We ran r²SCAN on Cu1 Sb1 Se1(201) surface [Pnma] and found that its E_surf is 0.36 J/m².
We ran r²SCAN on Al1 Si1 Ti1(010) surface [Cmcm] and found that its E_surf is 1.54 J/m².